DFT results

TaRhIr2 [P4/mmm], on the lattice of TaRhCo2 | PBEsol | mean distance to the nearest neighbour: 2.598 Å | mean distance from the Ir site to its 12 nearest neighbours: 2.605 Å
ZrPtNi2Si4 [Pm], [010]–[001] shear strain: +4.5% | r2SCAN | mean distance to the nearest neighbour: 2.357 Å | shortest distance from Si to its first shell of neighbours: 2.251 Å | longest distance from Si to its first shell of neighbours: 2.866 Å
MoAs [P6_3/mmc], keeping the CrAs lattice | PBEsol | mean distance to the nearest neighbour: 2.489 Å | mean distance from the Mo site to its 8 nearest neighbours: 2.559 Å
WMoO6 [Cmcm], -1.5% biaxial strain in the (001) plane | PBEsol (remark: doubtful) | mean distance to the nearest neighbour: 1.798 Å | shortest distance from Mo to its first shell of neighbours: 1.716 Å
Na2MnSnTe4 [Cm], [010]–[100] shear strain: +1.8% | PBE | mean distance to the nearest neighbour: 2.940 Å | shortest distance from Te to its first shell of neighbours: 2.791 Å | longest distance from Te to its first shell of neighbours: 3.434 Å
VSnTe4, sheet | PBEsol | mean distance to the nearest neighbour: 2.711 Å | height between the outermost atoms: 3.472 Å | lattice constant a: 3.575 Å | lattice constant b: 7.211 Å | mean distance from the Te site to its 3 nearest neighbours: 2.817 Å
brannerite-type ZnV2O6, -3.6% strain along the [010] axis, no transverse cell relaxation | r2SCAN | mean distance to the nearest neighbour: 1.735 Å | shortest distance from V to its first shell of neighbours: 1.674 Å | longest distance from V to its first shell of neighbours: 1.807 Å
trigonal Se [P3_221], under biaxial strain of +1% in the (0001) plane, other dimensions fixed | PBE+D3(BJ) | mean distance to the nearest neighbour: 2.440 Å | shortest distance from Se to its first shell of neighbours: 2.440 Å | longest distance from Se to its first shell of neighbours: 2.440 Å
MoO3, sheet, -0.8% biaxial strain in its plane | PBE | mean distance to the nearest neighbour: 1.765 Å | height between the outermost atoms: 6.458 Å | shortest distance from Mo to its first shell of neighbours: 1.680 Å | longest distance from Mo to its first shell of neighbours: 2.161 Å
In2NP [P3m1], +1.5% shear strain between [1-100] and [0001] | PBE | mean distance to the nearest neighbour: 2.295 Å | shortest distance from N to its first shell of neighbours: 2.192 Å | longest distance from N to its first shell of neighbours: 2.319 Å
Ta2Nb2ZrWN6 [P-6], keeping the Ta2Nb2MoWN6 lattice | PBE | mean distance to the nearest neighbour: 2.075 Å | mean distance from the Zr site to its 6 nearest neighbours: 2.201 Å
TiVN2 [Pmm2], under biaxial strain of +2% in the (010) plane, other dimensions fixed | r2SCAN | mean distance to the nearest neighbour: 2.113 Å | shortest distance from V to its first shell of neighbours: 2.098 Å | longest distance from V to its first shell of neighbours: 2.126 Å
Sb4S3Te3, sheet, +2% biaxial strain in its plane | PBE | mean distance to the nearest neighbour: 2.725 Å | height between the outermost atoms: 7.312 Å | shortest distance from Sb to its first shell of neighbours: 2.507 Å | longest distance from Sb to its first shell of neighbours: 3.267 Å
SnSi7 [P3m1], keeping the GeSi7 lattice | PBEsol | mean distance to the nearest neighbour: 2.334 Å | mean distance from the Sn site to its 4 nearest neighbours: 2.481 Å
ScIn2AlO6 [Cm], keeping the ScGa2AlO6 lattice | PBE | mean distance to the nearest neighbour: 1.939 Å | mean distance from the In site to its 4 nearest neighbours: 2.050 Å
AuAgSn2 [Imm2], on the lattice of AuCuSn2 | LDA | mean distance to the nearest neighbour: 2.658 Å | mean distance from the Ag site to its 8 nearest neighbours: 2.707 Å
GaPNSb [P3m1], keeping the GaBNSb lattice | PBEsol | mean distance to the nearest neighbour: 1.972 Å | mean distance from the P site to its first shell of neighbours: 1.716 Å
Sn2TeSe, sheet | PBE | mean distance to the nearest neighbour: 2.817 Å | height between the outermost atoms: 2.911 Å | lattice constant a: 4.405 Å | lattice constant b: 4.578 Å | mean distance from the Sn site to its first shell of neighbours: 3.023 Å
PbSnO3 [Amm2], under biaxial strain of +2.25% in the (010) plane, other dimensions fixed | PBE | mean distance to the nearest neighbour: 2.136 Å | shortest distance from Pb to its first shell of neighbours: 2.388 Å | longest distance from Pb to its first shell of neighbours: 2.672 Å
CuPt-ordered Ga2AsSb [R3m] | PBE | mean distance to the nearest neighbour: 2.539 Å | lattice constant a: 4.228 Å | lattice constant c: 20.72 Å | mean distance from the Ga site to its 4 nearest neighbours: 2.591 Å
Pt2AgZn [P4/mmm] | PBEsol | mean distance to the nearest neighbour: 2.673 Å | lattice constant a: 2.821 Å | lattice constant c: 7.468 Å | mean distance from the Ag site to its 12 nearest neighbours: 2.837 Å
NbTa3O8 [Immm], keeping the NbV3O8 lattice | PBEsol | mean distance to the nearest neighbour: 1.907 Å | mean distance from the Ta site to its 6 nearest neighbours: 1.948 Å
Co2Ge [Pnma], -2.25% strain along the [100] axis, no transverse cell relaxation | PBE | mean distance to the nearest neighbour: 2.367 Å | shortest distance from Co to its first shell of neighbours: 2.350 Å | longest distance from Co to its first shell of neighbours: 2.745 Å
TiRu2Cu [P4/mmm], on the lattice of TiRu2Al | PBEsol | mean distance to the nearest neighbour: 2.605 Å | mean distance from the Cu site to its 8 nearest neighbours: 2.600 Å
Ge2Sb2Se2Te3 [Cm], under biaxial strain of +2.4% in the (001) plane, other dimensions fixed | PBEsol | mean distance to the nearest neighbour: 2.755 Å | shortest distance from Sb to its first shell of neighbours: 2.898 Å | longest distance from Sb to its first shell of neighbours: 3.109 Å
BaSrHfTiO6 [P4/nmm], -2.25% biaxial strain in the (001) plane, other dimensions held | PBEsol | mean distance to the nearest neighbour: 2.123 Å | shortest distance from Ba to its first shell of neighbours: 2.784 Å | longest distance from Ba to its first shell of neighbours: 2.859 Å
TiNiSn [F-43m], keeping the HfNiSn lattice | PBEsol | mean distance to the nearest neighbour: 2.613 Å | mean distance from the Ti site to its 4 nearest neighbours: 2.613 Å
Ga2NP [P3m1], keeping the Al2NP lattice | PBEsol | mean distance to the nearest neighbour: 2.042 Å | mean distance from the Ga site to its first shell of neighbours: 2.032 Å
LiAgSiO3 [Pm], on the lattice of LiAgCO3 | PBE | mean distance to the nearest neighbour: 1.745 Å | mean distance from the Si site to its 3 nearest neighbours: 1.626 Å
RbKCa2F6 [Fm-3m], +3% uniaxial strain along [001], other dimensions held | r2SCAN | mean distance to the nearest neighbour: 2.419 Å | shortest distance from K to its first shell of neighbours: 3.142 Å | longest distance from K to its first shell of neighbours: 3.189 Å
MoS2, sheet, +2.4% biaxial strain in its plane | PBE | mean distance to the nearest neighbour: 2.431 Å | height between the outermost atoms: 3.077 Å | shortest distance from S to its first shell of neighbours: 2.431 Å | longest distance from S to its first shell of neighbours: 2.431 Å
Hf3Pd2Si3 [Cmcm], on the lattice of Hf3Ni2Si3 | PBE | mean distance to the nearest neighbour: 2.461 Å | mean distance from the Pd site to its 4 nearest neighbours: 2.393 Å